- YI₂ (yttrium iodide) [R3m, #160]: r2SCAN+rVV10 shifted to the HSE06 gap calculated E_onset − Eg 0.03 eV, lowest photon energy with direct absorption coefficient α_dir ≥ 10 μm⁻¹ 1.31 eV, 589 nm absorption coefficient due to k-conserving transitions 16 per μm, ideal PCE at 0.5 μm absorber thickness (direct transitions only) 28.6 %
- NaIrAsO₆ [P3̄1c, #163]: r2SCAN calculated Eg 0.46 eV